Computed values

PdSe<sub>2</sub>O<sub>5</sub> in C2/c, No. 15
functional: r2SCAN+rVV10
electron density of states mass: 4.7 m_e
effective density of conduction states at 300 K: 2.5e+20 per cm³
distance to the next conduction band: 0.83 eV
hole mass: 2.5 m_e
hole density of states mass: 7.0 m_e
effective density of valence states at 300 K: 4.6e+20 per cm³

Rb6Te2O9 in C2/c
functional: r2SCAN
electron density of states mass: 0.79 m_e
effective density of conduction states at 300 K: 1.8e+19 per cm³
distance to the next conduction band: 0.48 eV
hole mass: 26 m_e
hole density of states mass: 12 m_e
effective density of valence states at 300 K: 1e+21 per cm³

Cu<sub>5</sub>O<sub>2</sub>(AsO<sub>4</sub>)<sub>2</sub> in P-1, No. 2
functional: r2SCAN
electron density of states mass: 3.0 m_e
effective density of conduction states at 300 K: 1.3e+20 per cm³
distance to the next conduction band of its spin: 0.16 eV
hole mass: 5.1 m_e
hole density of states mass: 5.8 m_e
effective density of valence states at 300 K: 3.5e+20 per cm³

SrGaWO<sub>5</sub> in C2/c, No. 15
functional: r2SCAN+U
electron density of states mass: 3.7 m_e
effective density of conduction states at 300 K: 1.8e+20 per cm³
distance to the next conduction band of its spin: 0.03 eV
hole mass: 2.4 m_e
hole density of states mass: 7.7 m_e
effective density of valence states at 300 K: 5.4e+20 per cm³

Li<sub>2</sub>ZnS<sub>2</sub> in P3m1, No. 156
functional: r2SCAN
electron density of states mass: 0.25 m_e
effective density of conduction states at 300 K: 3.1e+18 per cm³
distance to the next conduction band: 2.97 eV
hole mass: 0.85 m_e
hole density of states mass: 1.3 m_e
effective density of valence states at 300 K: 3.7e+19 per cm³

C<sub>4</sub>H<sub>10</sub>Hg<sub>2</sub>O<sub>6</sub>P<sub>2</sub> in P2<sub>1</sub>/c, No. 14
functional: r2SCAN+rVV10
electron density of states mass: 2.5 m_e
effective density of conduction states at 300 K: 1e+20 per cm³
distance to the next conduction band: 0.67 eV
hole mass: 5.9 m_e
hole density of states mass: 11 m_e
effective density of valence states at 300 K: 9.7e+20 per cm³

AgCoCrF6 in P-31c
functional: r2SCAN+U
electron density of states mass: 10 m_e
effective density of conduction states at 300 K: 8.3e+20 per cm³
distance to the next conduction band of its spin: 0.00 eV
distance to the conduction bottom of the other spin: 0.16 eV
hole mass: 7.1 m_e
hole density of states mass: 6.8 m_e

Cu<sub>2</sub>Al<sub>2</sub>Se<sub>3</sub>S in C2, No. 5
functional: r2SCAN
electron density of states mass: 0.18 m_e
effective density of conduction states at 300 K: 2e+18 per cm³
distance to the next conduction band: 0.39 eV
hole mass: 0.92 m_e
hole density of states mass: 1.1 m_e
effective density of valence states at 300 K: 2.8e+19 per cm³

trigonal Cs2UCl6 in P-3m1
functional: r2SCAN+U
electron density of states mass: 11 m_e
effective density of conduction states at 300 K: 9.6e+20 per cm³
distance to the next conduction band of its spin: 0.00 eV
distance to the conduction bottom of the other spin: 0.92 eV
hole mass: 14 m_e
hole density of states mass: 5.3 m_e

Ba<sub>2</sub>PaSb<sub>3</sub> in C2/m, No. 12
functional: r2SCAN+rVV10
electron density of states mass: 1.4 m_e
effective density of conduction states at 300 K: 4.3e+19 per cm³
distance to the next conduction band: 0.05 eV
hole mass: 1.5 m_e
hole density of states mass: 3.5 m_e
effective density of valence states at 300 K: 1.6e+20 per cm³

CsTl<sub>2</sub>WCl<sub>8</sub> in P2/m, No. 10
functional: r2SCAN+U+rVV10
electron density of states mass: 3.8 m_e
effective density of conduction states at 300 K: 1.9e+20 per cm³
distance to the next conduction band of its spin: 0.19 eV
hole mass: 1.1 m_e
hole density of states mass: 2.3 m_e
effective density of valence states at 300 K: 9e+19 per cm³

MgZn<sub>3</sub>(CO<sub>3</sub>)<sub>4</sub> in R-3, No. 148
functional: r2SCAN
electron density of states mass: 0.99 m_e
effective density of conduction states at 300 K: 2.5e+19 per cm³
distance to the next conduction band: 0.09 eV
hole mass: 3.3 m_e
hole density of states mass: 13 m_e
effective density of valence states at 300 K: 1.1e+21 per cm³

CsKAgBr<sub>3</sub> in P2<sub>1</sub>/m, No. 11
functional: r2SCAN+rVV10
electron density of states mass: 0.58 m_e
effective density of conduction states at 300 K: 1.1e+19 per cm³
distance to the next conduction band: 1.49 eV
hole mass: 4.2 m_e
hole density of states mass: 6.4 m_e
effective density of valence states at 300 K: 4.1e+20 per cm³

BaAu<sub>2</sub>O<sub>2</sub> in I4<sub>1</sub>/amd, No. 141
functional: r2SCAN
electron density of states mass: 0.38 m_e
effective density of conduction states at 300 K: 5.8e+18 per cm³
distance to the next conduction band: 0.23 eV
hole mass: 1.3 m_e
hole density of states mass: 2.1 m_e
effective density of valence states at 300 K: 7.4e+19 per cm³

Rb<sub>2</sub>LiPuBr<sub>6</sub> in P2<sub>1</sub>/c, No. 14
functional: r2SCAN+rVV10
electron density of states mass: 13 m_e
effective density of conduction states at 300 K: 1.2e+21 per cm³
distance to the next conduction band of its spin: 0.00 eV
distance to the conduction bottom of the other spin: 1.69 eV
hole density of states mass: 24 m_e
effective density of valence states at 300 K: 2.9e+21 per cm³

CsCmTe<sub>2</sub> in P6<sub>3</sub>/mmc, No. 194
functional: r2SCAN+rVV10
electron density of states mass: 0.83 m_e
effective density of conduction states at 300 K: 1.9e+19 per cm³
distance to the next conduction band of its spin: 0.00 eV
hole mass: 0.76 m_e
hole density of states mass: 1.9 m_e
effective density of valence states at 300 K: 6.6e+19 per cm³